Simulation summary

With r2SCAN+rVV10, we obtain for BiTlTe2 in R-3m, No. 166 a bulk modulus K of 35 GPa.
With r2SCAN+rVV10, we obtain for Cr2SnBi4 in P4/mbm a formation energy per atom of 0.14 eV atom⁻¹.
With r2SCAN+U, we obtain for CrIn2O3 in P21/c, No. 14 a site magnetic moment (max.) of 2.41 μB, a magnetization of 0.00 T, an unsigned degree of spin polarisation at E_F of 0.00 % and an energy of the lowest non-ferromagnetic order relative to the ferromagnetic state of -31 meV per magnetic atom.
With r2SCAN+U, we obtain for V4Mn5Mg7O16 in P-4m2, No. 115 a formation energy per atom of -2.46 eV atom⁻¹.
Calculations on GaIn3Fe2CoO10 in R3m, No. 160 with r2SCAN+U yield a shear elastic modulus of 68 GPa and a Young's modulus (Y) of 182 GPa.
Calculations on SrCe2Se4 in I-42d with DFT-r2SCAN (remark: the magnetic order is undecided) yield a net spin moment of 0.00 Bohr magnetons per atom.
Calculations on Ni3ZrY2Si3 in P-6m2, No. 187 with DFT-r2SCAN yield an average volume per atom of 17.0 A^3/atom.
Calculations on Bi3PtSr3Fr5 in Pmn21, No. 31 with r2SCAN+rVV10 yield a net spin moment of 0.00 Bohr magnetons per atom.
With DFT-r2SCAN, we obtain for CoFeYB2 in I-4m2, No. 119 a formation energy per atom of -0.42 eV atom⁻¹.
With DFT-PBEsol, we obtain for RuMn3Sc2 in P63/mmc, No. 194 a volumetric mass density of 7.01 g cm⁻³, an energy above the convex hull of competing phases of 13 meV atom⁻¹ and a total density of states (TDOS) at E_F of 1.05 per eV per atom.
With r2SCAN+rVV10, we obtain for SnNi3Te4 in C2/m, No. 12 a formation energy per atom of -0.24 eV atom⁻¹.
Calculations on SnAlInO5 in P2/m, No. 10 with r2SCAN+rVV10 yield a volumetric mass density of 5.72 g cm⁻³, an energy above the convex hull of competing phases of 53 meV atom⁻¹ and a cohesive energy of the solid of 5.34 eV atom⁻¹.
In experiments on MnTe2 (Pa-3), the density is 6.15 g/cm³ (from lattice constant). Calculations on MnTe2 in Pnnm with DFT-r2SCAN yield a volumetric mass density of 6.00 g cm⁻³, an energy above the convex hull of competing phases of 26 meV atom⁻¹ and a total density of states (TDOS) at E_F of 0.16 per eV per atom.
Calculations on ordered Sc0.2In0.8N in P3m1, No. 156 with DFT-r2SCAN yield a formation energy per atom of -0.44 eV atom⁻¹.
With DFT-r2SCAN, we obtain for CrCsAs in P4/nmm, No. 129 an average volume per atom of 29.4 A^3/atom.
With the relaxation of a second structure type (r2SCAN), we obtain for NaCl-type MgPo a DFT band gap of the zinc-blende phase of 1.74 eV.